beta-Si3N4 [P63/m], N vacancy | PBE0 | metastable transition level above valence band (+3/+2): 1.45 eV | metastable transition level above valence band (+2/+1): 0.43 eV